{"formula": "IrLa2Ni2 (001)", "sg": "C2/m", "case": "no spin", "xc": "r²SCAN", "surface energy σ [J m-2]": 0.4}
{"formula": "AlAs4In3", "sg": "P-43m", "xc": "HSE", "calculated E_g [eV]": 1.0}